HfZr2B6 [P6/mmm]; r²SCAN; resistivity rise at 300 K 0.51 % per K; resistivity at 77 K 0.31 μΩ cm; resistivity of 8nm wire along best of three axes at 300 K 28 μΩ cm; current weighted mean free path at 300 K 46 nm; Drude lifetime at 300 K 45 fs; electronic thermal conductivity by Wiedemann Franz at 300 K 140 W/(m K)